crystal; space group; theory; remark; energy of mixing from La2TiZnAs2O2 and La2TiZnBi2O2 in the P-4m2 structure [meV/atom]
BiZn2Ti2La4As3O4; Fmm2; DFT-HSE06; doubtful: it includes the strain energy of another functional's geometry; 7.381